Simulation summary

transition-state theory on optB88-vdW//r2SCAN+rVV10 (no better than guessing on published processes) gives the initial uptake of MoOCl4 with no inhibitor on bare Mo(110) versus dried amorphous SiO2, with strained, exposed Si and 1.4 free OH per nm² (precursor at 10 Pa) (remark: r2SCAN+rVV10 missed its lab check on sticking probabilities; first steps on ideal surfaces, not a film's selectivity; one patch of a glass that a learned potential made; the slab has a lower form; this approach missed its lab check on selectivity; uptake on Mo(110) may be too high; uptake on dried SiO2 may be too high) a log10 of the uptake rate on Mo(110) over that on dried SiO2 (250 °C) of 0.0, a log10 of the uptake rate on Mo(110) over that on dried SiO2 (400 °C) of 0.0 and a log10 of the uptake rate on Mo(110) over that on dried SiO2 (550 °C) of 0.3.